When oxygen vacancy, low-density amorphous InGaZnO4, 5.53 g/cc (model 4 (168 atoms/cell)) is calculated with HSE06 (relaxed in HSE06) + transition-state theory with r2SCAN prefactors (remark: a learned potential made the glass; not checked against measurements; corrected for the glass's own relaxation), the log10 of the defect diffusion coefficient in cm²/s for charge state +2 at 100 °C is -18.3, the log10 of the defect diffusion coefficient in cm²/s for charge state +2 at 200 °C is -14.6, the log10 of the defect diffusion coefficient in cm²/s for charge state +2 at 300 °C is -12.2 and the log10 of the defect diffusion coefficient in cm²/s for charge state +2 at 400 °C is -10.5. We ran harmonic transition-state theory on RPBE//rev-vdW-DF2 on the reaction SiBrI* → SiI* + Br* on Si-terminated TaSi2(10-12) and found that its log10 k_fwd (s⁻¹) at 200 °C is 10.3, its log10 k_fwd (s⁻¹) at 300 °C is 10.7, its log10 k_fwd (s⁻¹) at 400 °C is 11.0 and its 300 °C reverse rate constant per site at unit coverages, log10(k/s⁻¹) is 4.5. When W incorporated on the Si sublattice (W_Si) in 4H-SiC (4H polytype, charge +1, spin 1/2, on the quasi-cubic site of Si, about Cs symmetry, nucleus: Si with 4 C at 1.88 to 1.91 Å, 3.17 Å from the atom with the most spin, mean of 2 alike) is calculated with PBEsol on HSE06 geometries, the integrated spin magnetization in the atom's Voronoi volume is 0.009 electrons. We ran rev-vdW-DF2 on an adlayer of atomic C on Sc/Si-terminated ScSi(010) (axes c < a < b) (1.16 nm² cell) (remark: not checked against measurements; the surface itself rearranges; lies above a mixture of thinner and denser layers in rev-vdW-DF2) and found that its mean formation energy per adsorbate at 6.9 per nm², against CH4(g) and H2(g) is 2.18 eV and its mean formation energy per adsorbate at 8.6 per nm², against CH4(g) and H2(g) is 2.10 eV. When Ti incorporated on the Ga sublattice (Ti_Ga) in CuAu-I ordered In0.5Ga0.5As (chemically ordered alloy, most stable configuration at every charge state) is calculated with r2SCAN (remark: not checked against measurements), the trace of the relaxation volume tensor for q = +1, EF at the VBM is 5.1 Å3, the Ω_rel for q = +1 with EF at the conduction-band minimum is 20.5 Å3, the sensitivity of the defect formation energy to biaxial tensile strain in the (001) plane, charge state +1, electron chemical potential at the VBM is -70 meV/% and the strain derivative of the defect formation energy, dE_f/dε, for uniaxial tensile stress along [100] (tetragonal cell axes), q = +1, EF at the VBM is -35 meV/%. We ran rev-vdW-DF2 on the reaction cyclo[C(CHC)CCHCHCH]* → cyclo[C(CHC)CCCHCH]* + H* on Ir(111) (remark: not checked against measurements) and found that its energy of reaction with all species adsorbed separately is 0.47 eV. When the N interstitial (N_i) in alpha-quartz SiO2 (charge -1, C1 symmetry, atom: the defect's N, with 1 O and 2 Si as neighbours) is calculated with r2SCAN, the highest local vibrational mode (LVM) frequency with only this atom allowed to move is 995 cm⁻¹, the single-atom vibrational frequency along the axis of intermediate stiffness with all other atoms frozen is 788 cm⁻¹ and the lowest vibrational wavenumber from the single-atom partial Hessian (all other atoms frozen) is 363 cm⁻¹. We ran ωB97M-V//ωB97X-D3(BJ) on gaseous OsF4 (name: osmium tetrafluoride) (remark: not checked against measurements) and found that its negative-ion vertical detachment energy is 4.26 eV. When the reaction AsH2C(CH3)3(g) → AsHC(CH3)3* + H* (dissociative adsorption) at the two atoms of the upper terrace's last dimer (bare Si and bare Si) on clean, stepped (001) surface of silicon (2×1, SB steps, rebonded edge) (surface cell area 4.73 nm²) is calculated with RPBE//r2SCAN+rVV10 (remark: r2SCAN+rVV10 missed its lab check on barriers; a bare dimer is flat rather than buckled in some state; a structure isn't fully relaxed; the steps were kept buckled, though a level form with spins is lower in some methods), the Ea,rev is 1.43 eV. When Ni at the Σ3 (111)[1-10] STGB of W (bcc) (interstitial occupancy, solute areal density of 1.44×10¹⁴ cm⁻²) is calculated with PBEsol + Landauer transport (remark: the same calculation in r2SCAN missed its lab check on pure metals' clean boundaries; may not be converged), the change in specific resistance relative to the clean grain boundary is -0.26 fΩ m², the resistance–area product (RA) is 1.15 fΩ m², the average electron reflection coefficient is 51.7 % and the Landauer conductance per unit area is 0.4489 ×10¹⁵ S/m². When the TS of the ligand exchange WOCl4(g) + AlH(CH3)2(g) → WH(O)Cl3(g) + Al(CH3)2Cl(g) (elementary reaction 2 of 2 in the spin-singlet route) is calculated with ωB97X-D3(BJ), the W–Cl distance (bond broken in the reaction) is 3.21 Å, the Mayer bond order (MBO) of the W–Cl bond cleaved during the reaction is 0.18, the Al–H distance (bond broken in the reaction) is 1.86 Å, the Mayer bond order (MBO) of the Al–H bond cleaved during the reaction is 0.18, the r_W–H (bond formed during the reaction) is 1.75 Å and the Mayer bond order of the new W–H bond made by the reaction is 0.69. When the band of the bend of OH bonded to two Hf (the 3rd highest in wavenumber of 3 such; 3 modes per cell) at the reacting site before the step O-H* + HfCl4 → O-HfCl3* + HCl on hydroxylated m-HfO2(001) (7.6 μ-OH per nm²) (1.1 nm² supercell) is calculated with r2SCAN+rVV10 (remark: such values missed their lab check in r2SCAN+rVV10; less sure, as it couples to atoms that were held), the intensity-weighted mean harmonic frequency is 630 cm⁻¹.